Calculated properties

AM05 gives Mg2Ni3As (R-3m) (remark: doubtful: it includes the strain energy of another functional's geometry) a formation energy of -0.3 eV/atom.

DFT-PBEsol predicts that CoPtNi2Si5 (P3m1) has a formation energy of -0.5 eV/atom.

r²SCAN+SOC predicts that La12Zn3Al (P4/mmm) (remark: doubtful: it includes the strain energy of another functional's geometry) has a formation energy of -0.1 eV/atom.

DFT-r2SCAN predicts that Pt2CuAl4 (C2/m) has a formation energy of -0.7 eV/atom.

DFT-PBEsol gives MnIrCoAl (P4222) a formation energy of -0.4 eV/atom.

RPA@PBEsol predicts that VNi (R-3m) (remark: doubtful: it includes the strain energy of another functional's geometry) has a formation energy of 0.0 eV/atom.

MS-PBEl gives CsKAs3 (Fmmm) (remark: doubtful: it includes the strain energy of another functional's geometry) a formation energy of -0.5 eV/atom.

RPA@r²SCAN predicts that Nb2Pb (I4/mmm) has a formation energy of 0.0 eV/atom.

DFT-HSE06 predicts that HfZrTi2O8 (P422) (remark: doubtful: it includes the strain energy of another functional's geometry) has a formation energy of -3.4 eV/atom.

rSCAN predicts that ordered Si0.5Ge0.5 (R3m) (remark: doubtful: it includes the strain energy of another functional's geometry) has a formation energy of 0.0 eV/atom.

DFT-r2SCAN gives Cu3GeTe4 (I-42m) a formation energy of -0.1 eV/atom.

DFT-PBEsol gives Ga6AlAs6Sb (R3m) a formation energy of -0.3 eV/atom.

MACE-MPA-0 (machine-learned potential) predicts that Ca2Ag2Bi2Se3S3 (Pm) has a formation energy of -0.9 eV/atom.

DFT-PBEsol predicts that MnFe2Al (F-43m) (remark: not the ground state) has a formation energy of -0.1 eV/atom.

DFT-PBEsol predicts that BaSrCa2P2O (I4mm) has a formation energy of -1.7 eV/atom.

vdW-DF3-opt2 predicts that ordered TaSi0.5Ge0.5 (Pmc21) (remark: doubtful: it includes the strain energy of another functional's geometry) has a formation energy of -0.2 eV/atom.

r²SCAN+rVV10 gives PdPtNi2Ge2 (P4mm) (remark: doubtful: it includes the strain energy of another functional's geometry) a formation energy of -0.4 eV/atom.

DFT-PBEsol gives KRuBi2O6 (R3) a formation energy of -1.2 eV/atom.

DFT-PBEsol predicts that AuSnSb (P3m1) has a formation energy of -0.1 eV/atom.

DFT-PBEsol predicts that Cu2CdPbS3Te (Cm) has a formation energy of -0.3 eV/atom.

DFT-PBEsol gives La4NbAs2Te (P2/m) a formation energy of -0.7 eV/atom.

rev-vdW-DF2 predicts that V2Pt3S5Se5 (P3m1) has a formation energy of -0.5 eV/atom.

DFT-PBEsol gives Ba4SbAsBr2 (I-4m2) a formation energy of -1.6 eV/atom.

PET-MAD-S 1.6 (machine-learned potential) predicts that CsIF6 (R-3) has a formation energy of -2.1 eV/atom.